DFT results

AlCl2F(a) → AlCl2(a) + F(a) on IrAl(110)-Al/Ir
functional: RPBE//rev-vdW-DF2
remark: the saddle is mainly another motion than the bond's breaking
activation barrier from the adsorbed reactant: 1.03 eV
energy of the transition state relative to the gas-phase reactant: -0.29 eV

cyclo[CH(O)CHCHCHCHCH](ad) → C6H6(ad) + O(ad) on molybdenum (321)
functional: optB88-vdW//rev-vdW-DF2
remark: the same calculation in rev-vdW-DF2 missed its lab check
activation barrier from the adsorbed reactant: 0.18 eV